DFT results

At the DD-PBE0 on HSE06 geometries level, a Ga_Si center in 4H-SiC (space group P63mc, no. 186) (4H polytype, charge 0, spin 1/2, on the hexagonal site of Si, about C1 symmetry, nucleus: Si with 4 C at 1.87 to 1.90 Å, 4.86 Å from the atom with the most spin) (remark: rough, as it's sensitive to the k-mesh; the isotropic part lacks core polarization) shows a ²⁹Si Fermi contact term of 12.9 MHz and a b(²⁹Si) (A∥ = a + 2b) of -2.53 MHz.
At the DD-PBE0 on HSE06 geometries level, interstitial vanadium (V, which isn't a vacancy) in diamond cubic Si (space group Fd-3m) (charge 0, spin 5/2, about Td symmetry, nucleus: Si with 4 Si at 2.35 to 2.40 Å and 1 V at 2.72 Å, 2.72 Å from the atom with the most spin, mean of 6 alike) (remark: the ground state is unsure; rough, as it's sensitive to the k-mesh; the isotropic part lacks core polarization) shows a ²⁹Si Fermi contact term of 4.50 MHz and a b(²⁹Si) (A∥ = a + 2b) of -1.63 MHz.
According to HSE06, the C_Si–C_Si complex in quartz (SiO2) (space group P3221, no. 154) (charge +1, spin 1/2, about C1 symmetry, nucleus: Si with 4 O at 1.61 Å, 3.53 Å from the atom with the most spin) (remark: the isotropic part lacks core polarization) has a ²⁹Si Fermi contact term of 1.30 MHz and a b(²⁹Si) (A∥ = a + 2b) of -0.43 MHz.
At the PBEsol on HSE06 geometries level, the V_Ge–V_Si complex in zinc-blende SiGe (an ordered alloy, charge +1, spin 1/2, about Cs symmetry, nucleus: Si with 4 Ge at 2.39 to 2.43 Å, 3.92 Å from the atom with the most spin, mean of 2 alike) (remark: the isotropic part lacks core polarization) shows a ²⁹Si Fermi contact term of -11.7 MHz and a b(²⁹Si) (A∥ = a + 2b) of -1.80 MHz.
At the DD-PBE0 on HSE06 geometries level, the V_N–H_i complex in beta-Si3N4 (charge +1, spin 1/2, on the N site with 3 Si at a mean 1.73 Å, about Cs symmetry, nucleus: Si with 1 H at 1.54 Å and 3 N at 1.70 to 1.71 Å, 3.38 Å from the atom with the most spin) (remark: this charge is never the stable one; the isotropic part lacks core polarization) shows a ²⁹Si Fermi contact term of -251 MHz and a b(²⁹Si) (A∥ = a + 2b) of -23.5 MHz.
According to PBEsol on HSE06 geometries, a V_Hf center in zircon-type HfSiO4 (charge -1, spin 1/2, about C1 symmetry, nucleus: Si with 4 O at 1.61 to 1.69 Å, 1.69 Å from the atom with the most spin) (remark: this charge is never the stable one; the isotropic part lacks core polarization) has a ²⁹Si Fermi contact term of 27.0 MHz and a b(²⁹Si) (A∥ = a + 2b) of -0.69 MHz.
At the PBEsol on HSE06 geometries level, a V_Si center in sinoite (Si2N2O) (charge +1, spin 1/2, about C1 symmetry, nucleus: Si with 1 O at 1.64 Å and 3 N at 1.70 to 1.72 Å, 1.64 Å from the atom with the most spin) (remark: the state is in doubt; the isotropic part lacks core polarization) shows a ²⁹Si Fermi contact term of 36.8 MHz and a b(²⁹Si) (A∥ = a + 2b) of -0.81 MHz.